Computed values

1. Al₂MoNbTi (No. 2), uniaxial [001] strain of +2%: r2SCAN electronic DOS in a window of about ±0.2 eV centered on the Fermi energy 0.730 states/eV per atom, elastic strain energy 2.810 meV per atom, stress along the uniaxial loading direction (positive for tension) 2.712 GPa
2. ordered Hf₀.₅Ti₀.₅SeTe (No. 164): PBEsol+SOC (remark: doubtful) electronic DOS in a window of about ±0.2 eV centered on the Fermi energy 0.493 states/eV per atom
3. IrNb₄Ti₅ (No. 123), constrained to the Ti₅Mo₄Ir lattice: PBEsol electronic DOS in a window of about ±0.2 eV centered on the Fermi energy 1.322 states/eV per atom
4. PbMoHf₂ (No. 123): revTPSS electronic DOS in a window of about ±0.2 eV centered on the Fermi energy 0.469 states/eV per atom, avg. Fermi velocity vF 4.437 10⁵ m/s
5. TaSe₂ (tantalum diselenide) (No. 166), uniaxial [11̄00] strain of +1.6%: HSE06+D3(BJ) electronic DOS in a window of about ±0.2 eV centered on the Fermi energy 0.442 states/eV per atom, avg. Fermi velocity vF 6.092 10⁵ m/s
6. NiCr₃ (No. 223): PBEsol electronic DOS in a window of about ±0.2 eV centered on the Fermi energy 1.443 states/eV per atom
7. ordered V₂In₀.₅Al₀.₅C (No. 187), external pressure of 6 GPa: PBEsol electronic DOS in a window of about ±0.2 eV centered on the Fermi energy 0.578 states/eV per atom
8. Ni₂Pt₂Co₃Mn (No. 115), external pressure of 12 GPa: MS-B86bl electronic DOS in a window of about ±0.2 eV centered on the Fermi energy 0.536 states/eV per atom, spin polarization near the Fermi level -30.14 %, maximum local spin moment 3.554 μB